First-principles data

ZrTiGeH (space group #139); r2SCAN; density: 6.36 g/cm^3; formation energy ΔE$_{cp}$ relative to the most competing phases: 87 meV per atom; energy of cohesion: 4.83 eV per atom; DOS at the Fermi level: 0.38 per eV per atom
NbCl$_3$ (space group #189); rev-vdW-DF2; density: 3.33 g/cm^3; formation energy ΔE$_{cp}$ relative to the most competing phases: 109 meV per atom [experimental value: NbCl3 (phase not stated): density 3.61 g/cm³ (293 K)]
Cs$_2$NaBiCl$_6$ (space group #164); r2SCAN+rVV10; ε(0): 9
Rb2ZrS2F2 (space group C2/m); r2SCAN+rVV10; cell volume per atom: 23 A^3/atom
LiAl$_7$ (space group #123); phonons alone in r2SCAN, at 300 K; electron λ$_{mfp}$ (300 K, r2SCAN): 17.2 nm
YZn$_2$ (space group #74); r2SCAN; density: 6.17 g/cm^3; formation energy ΔE$_{cp}$ relative to the most competing phases: -52 meV per atom; energy of cohesion: 2.81 eV per atom; DOS at the Fermi level: 0.53 per eV per atom
Cs2TlPo6 (space group I4/mmm); r2SCAN+rVV10; cell volume per atom: 44 A^3/atom
NaNi$_2$S$_3$ (space group #164); HSE06; calculated minimum vertical gap between the valence and conduction bands: 1.21 eV
Pd$_5$InP (space group #123); r2SCAN; net spin moment: 0.0 Bohr magnetons per atom
delta-AuSn (space group P63/mmc); linear response in r2SCAN; λ: 0.55
SrHgTl2 (space group P4/mmm); PBEsol; net spin moment: 0.0 Bohr magnetons per atom
Cs$_3$Ta(O$_2$)$_4$ (space group #121); r2SCAN; density: 5.13 g/cm^3; formation energy ΔE$_{cp}$ relative to the most competing phases: 94 meV per atom; energy of cohesion: 4.30 eV per atom
Cs$_2$K$_8$U$_5$O$_{20}$ (space group #2), spin-restricted; r2SCAN+rVV10; density: 5.48 g/cm^3; energy of cohesion: 5.60 eV per atom
NaBaCoH$_6$ (space group #129); HSE06; calculated minimum vertical gap between the valence and conduction bands: 4.17 eV
LiTlMoO4 (space group R3); HSE06; calculated minimum vertical gap between the valence and conduction bands: 5.10 eV
Tl$_3$FeF$_6$ (space group #225); r2SCAN+U, at 0 K, by one route; P$_{sp}$: 0.0 μC cm⁻²